{"formula": "reaction H2* → 2 H* on Ni/Si-terminated NiSi(111) precovered with 1.9 (EtCp) per nm²", "case": "1.54 nm² cell", "xc": "harmonic transition-state theory on rev-vdW-DF2", "remark": "this method missed its lab check on clean surfaces' barriers", "log10 of the forward rate constant in s⁻¹ (200 °C)": 8.2, "log10 of the forward rate constant in s⁻¹ (300 °C)": 8.6, "log10 of the forward rate constant in s⁻¹ (400 °C)": 8.8, "log10 of the backward rate constant in s⁻¹ (300 °C, per site at unit coverages)": 1.5}
{"formula": "amorphous Ga-Zn oxide (Ga:Zn = 1:5)", "case": "O atom (bonded to 1 Ga and 3 Zn at 1.82 to 2.13 Å), defect-free, quenched sample 3", "xc": "r²SCAN", "remark": "such values missed their lab check; a learned potential made the glass", "quadrupole coupling C_Q of ¹⁷O [MHz]": -1.72, "field-gradient asymmetry η": 0.60}
{"formula": "Al-substituted polar orthorhombic Hf0.25Zr0.75O2 with Al on 6.25% of cation sites and 1.56% of the O sites vacant to compensate it", "case": "stress-free, one quasi-random Zr23Hf7Al2O63 cell", "xc": "r²SCAN", "mean static permittivity (at fixed strain)": 27.9, "static permittivity along the long axis a (at fixed strain)": 20.8, "static permittivity along b (at fixed strain)": 28.4, "static permittivity along the polar axis c (at fixed strain)": 34.5}
{"formula": "quartz (SiO2)", "sg": "P3221", "case": "Ga-for-Si substitution adjacent to a N-for-O substitution, in its lowest form at each charge", "xc": "HSE06", "remark": "the supercell may bias an open shell's anisotropy; not checked against measurements", "lowest principal value of the elastic dipole (positive if it expands the crystal) (charge -1, Fermi level at the valence band top) [eV]": 0.4, "middle principal value of the elastic dipole (positive if it expands the crystal) (charge -1, Fermi level at the valence band top) [eV]": 1.4, "highest principal value of the elastic dipole (positive if it expands the crystal) (charge -1, Fermi level at the valence band top) [eV]": 5.4}